Crystal  Space group  Theory  Density of states within about 0.2 eV of the Fermi level [states/eV per atom]
Al5N2As2Sb  Cm  DFT (PBEsol)  0.126